Simulation summary

Within transition-state theory on rev-vdW-DF2//r²SCAN+rVV10 (no better than guessing on published processes), the initial uptake of pentakis(dimethylamido)tantalum after the inhibitor acetic acid (100 Pa; a layer with a one-molecule gap in each cell wherever it stays, which leaves SiOCH with none) on bare Cu(111) against SiOCH (modelled by methylated amorphous SiO₂ with 2.8 Si-CH₃ and 1.4 OH per nm²) (precursor at 10 Pa) (remark: this method missed its lab check on sticking probabilities; first steps on ideal surfaces, not a film's selectivity; one patch of a glass that a learned potential made; the slab may have a lower form; this approach missed its lab check on selectivity; uptake on Cu(111) is rough) is found to have a base-10 logarithm of the uptake rate on Cu(111) relative to SiOCH at 350 °C of -2.2.